Computed values

Formula	Symmetry	Method	Result
Sc2Mn3Ru	P63/mmc	r2SCAN meta-GGA	magnitude of the Mn quadrupole coupling constant 29.5 MHz; max. NQR freq. (Mn) 8.09 MHz; zz component of the Ru electric-field-gradient tensor in its principal axis system -6.55 ×10²¹ V/m²; ηQ(Ru) 0.95; magnitude of the Ru quadrupole coupling constant 72.9 MHz; max. NQR freq. (Ru) 19.4 MHz
orthorhombic CsBaAsS₄	Pnma	r2SCAN+rVV10	magnitude of the Ba quadrupole coupling constant 38.5 MHz; max. NQR freq. (Ba) 19.6 MHz; zz component of the As electric-field-gradient tensor in its principal axis system -0.40 ×10²¹ V/m²; ηQ(As) 0.91; magnitude of the As quadrupole coupling constant 2.98 MHz; max. NQR freq. (As) 1.69 MHz
CaRe3(OH)3S4·3H2O	P-3	r2SCAN+rVV10	magnitude of the Re quadrupole coupling constant 541 MHz; max. NQR freq. (Re) 161 MHz
Mg(BF4)3	P63/m	r2SCAN+rVV10	magnitude of the B quadrupole coupling constant 0.433 MHz; max. NQR freq. (B) 0.241 MHz
SrMgSn	P63mc	r2SCAN meta-GGA	magnitude of the Mg quadrupole coupling constant 8.88 MHz; max. NQR freq. (Mg) 2.66 MHz; zz component of the Sn electric-field-gradient tensor in its principal axis system 3.26 ×10²¹ V/m²; ηQ(Sn) 0.00
RbGeClF2	P21/m	r2SCAN+rVV10	magnitude of the Ge quadrupole coupling constant 82.5 MHz; max. NQR freq. (Ge) 13.7 MHz; zz component of the Cl electric-field-gradient tensor in its principal axis system 11.4 ×10²¹ V/m²; ηQ(Cl) 0.04; magnitude of the Cl quadrupole coupling constant 22.5 MHz; max. NQR freq. (Cl) 11.3 MHz
triclinic Mg₂MnAsO₆	P1	r2SCAN+U	magnitude of the As quadrupole coupling constant 62.9 MHz; max. NQR freq. (As) 31.5 MHz
orthorhombic Yb₃GeO	Pnma	r2SCAN meta-GGA	magnitude of the O quadrupole coupling constant 0.152 MHz; max. NQR freq. (O) 0.045 MHz
ZrI2Br	Ama2	r2SCAN+rVV10	magnitude of the Br quadrupole coupling constant 79.6 MHz; max. NQR freq. (Br) 42.5 MHz
monoclinic strontium magnesium fluoride	P2₁/c	r2SCAN meta-GGA	magnitude of the Mg quadrupole coupling constant 2.07 MHz; max. NQR freq. (Mg) 0.611 MHz
orthorhombic Rb₂NaCaCl₅	Cmcm	r2SCAN+rVV10	magnitude of the Na quadrupole coupling constant 0.976 MHz; max. NQR freq. (Na) 0.489 MHz; zz component of the Ca electric-field-gradient tensor in its principal axis system 1.77 ×10²¹ V/m²; ηQ(Ca) 0.58; magnitude of the Ca quadrupole coupling constant 1.75 MHz; max. NQR freq. (Ca) 0.361 MHz
orthorhombic LaScNi₁₀	Pmmm	r2SCAN meta-GGA	magnitude of the Sc quadrupole coupling constant 21.0 MHz; max. NQR freq. (Sc) 4.50 MHz
tetragonal Ag₆InAl	P4/mmm	r2SCAN meta-GGA	magnitude of the Al quadrupole coupling constant 0.286 MHz; max. NQR freq. (Al) 0.086 MHz
cubic V₆AuAs	Pm3̄	r2SCAN meta-GGA	magnitude of the As quadrupole coupling constant 12.7 MHz; max. NQR freq. (As) 6.34 MHz
monoclinic ZnIn₅Ga	C2/c	r2SCAN meta-GGA	magnitude of the Ga quadrupole coupling constant 22.6 MHz; max. NQR freq. (Ga) 11.5 MHz
rhombohedral Sc₄Ru₂PdIn	R3̄m	r2SCAN meta-GGA	magnitude of the Pd quadrupole coupling constant 25.3 MHz; max. NQR freq. (Pd) 7.59 MHz; zz component of the In electric-field-gradient tensor in its principal axis system -1.31 ×10²¹ V/m²; ηQ(In) 0.00; magnitude of the In quadrupole coupling constant 24.4 MHz; max. NQR freq. (In) 4.07 MHz